With GGA-PBEsol, we obtain for a neutral Ti-on-Zr antisite defect (TiZr) in AlZr$_3$Ti$_2$ (R32) (24 atoms per supercell, pure elements as reference) an E$_{form}$ of -0.06 eV.
With PBE+D3(BJ), we obtain for a neutral Zn-on-Se antisite defect (ZnSe) (site 2 of 5) in ZnCd$_5$SSe$_5$ (P3m1) (36 atoms per supercell, pure elements as reference) (remark: doubtful: it includes the strain energy of another functional's geometry) an E$_{form}$ of 3.89 eV.
With GGA-PBEsol, we obtain for the (11$\bar{2}$0) face of wurtzite MgO (9.9 Å thin film) a calculated band gap of 3.12 eV. Measurements on bulk MgO (rock-salt, Fm-3m) find a band gap of 7.8 eV (approximate).
Calculations on A15 IrNb$_3$ with GGA-PBE yield a density of states within about 0.4 eV of the Fermi energy of 0.757 states/eV per atom.
Calculations on B2 FeCo with GGA-PBE (remark: doubtful) yield a density of states within about 0.4 eV of the Fermi energy of 0.641 states/eV per atom and a spin polarization around the Fermi energy of -52.68 %.
Calculations on Ru$_4$GeP (P4mm) with r²SCAN yield a density of states within about 0.4 eV of the Fermi energy of 0.894 states/eV per atom.
Calculations on the (110) surface of Pt (Fm-3m) (9.7 Å film) with MACE-MPA-0 (machine-learned potential) yield a surface energy per unit area of 2.06 J/m². Experiment gives Pt (Fm-3m) a mean surface energy of 2.28 J/m² (at the melting point).
With GGA-PBEsol, we obtain for the (10$\bar{1}$0) face of Ag$_3$Ca$_3$P$_2$As (P$\bar{6}$2m) (18.1 Å thin film) a surface energy per unit area of 1.08 J/m².